First-principles data

## CsInSnCl6 in P312
r2SCAN+rVV10 results
me*: 1.40 m_0

## monoclinic K₂TbErTe₄ in P2/m, no. 10
r2SCAN+rVV10 results
me*: 0.50 m_0

## tetragonal KCuC₂ in P4₂/mmc, no. 131
DFT (r2SCAN) results
me*: 0.43 m_0

## monoclinic K₂NaTlCl₆ in P2₁/c, no. 14
r2SCAN+rVV10 results
me*: 1.10 m_0

## rhombohedral RbHoS₂ in R3̄m, no. 166
r2SCAN+rVV10 results
me*: 0.53 m_0

## monoclinic Pb₃MgNb₂O₉ in Cm, no. 8
DFT (r2SCAN) results
me*: 1.20 m_0

## tetragonal Sr₂FeSbO₆ in I4/m, no. 87
r2SCAN+U results
me*: 1.80 m_0

## NaGe3SbTe5 in R3m
r2SCAN+rVV10 results
me*: 0.48 m_0

## cubic ZnSi₂₃ in Pm3̄n, no. 223
DFT (r2SCAN) results
me*: 0.84 m_0

## trigonal NaIn(BF₄)₂ in P3̄, no. 147
DFT (r2SCAN) results
me*: 1.00 m_0

## Lu2W3O12 in C2/c
DFT (r2SCAN) results
me*: 3.50 m_0

## monoclinic CuTaO₃ in C2/m, no. 12
DFT (r2SCAN) results
me*: 4.10 m_0

## Cs4RbReO6 in C2/m
DFT (r2SCAN) results
me*: 0.93 m_0

## monoclinic ordered Ba₀.₅Ca₀.₅Te in C2/m, no. 12
r2SCAN+rVV10 results
me*: 0.39 m_0

## monoclinic CsUO₃F in P2₁/m, no. 11
DFT (r2SCAN) results
me*: 18.00 m_0

## tetragonal LiSiBS₄ in I4̄, no. 82
DFT (r2SCAN) results
me*: 0.49 m_0

## Na2SiN2 in Ibam
DFT (r2SCAN) results
me*: 0.39 m_0

## trigonal CsInVBr₆ in P312, no. 149
r2SCAN+U+rVV10 results
me*: 1.00 m_0

## orthorhombic AlPu₃S₆ in Cmc2₁, no. 36
DFT (r2SCAN) results
me*: 20.00 m_0

## orthorhombic K₂SnTe₃ in Cmce, no. 64
r2SCAN+rVV10 results
me*: 0.60 m_0

## monoclinic Li₄TiTe₃O₁₂ in P2, no. 3
DFT (r2SCAN) results
me*: 6.60 m_0

## monoclinic RbUBr₅ in C2/c, no. 15
r2SCAN+U results
me*: 39.00 m_0

## triclinic C₈H₆Cl₂O₂ in P1̄, no. 2
r2SCAN+rVV10 results
me*: 3.10 m_0

## C20H12FeN8Pd in P-1
r2SCAN+rVV10 results
me*: 30.00 m_0